First-principles data

| crystal | symmetry | method | bulk modulus [GPa] |
|---|---|---|---|
| WMo2GaSi5 | C2 | r2SCAN meta-GGA | 216 |
| Hf3Tl2GaB3 | P321 | GGA-PBEsol | 127 |
| K2Ni(CN)4 | P2_1/c | r2SCAN meta-GGA | 16 |
| CuZn7Be7InS16 | R3m | r2SCAN meta-GGA | 83 |